DFT results

Within MACE-MPA-0 (machine-learned potential), Ti2SrEuO6 [#121] is found to have a formation energy per atom of -3.30 eV atom⁻¹.
VZnPO6 [#8] was studied in MS2 (remark: doubtful: it includes the strain energy of another functional's geometry), where its formation energy per atom equals -1.91 eV atom⁻¹.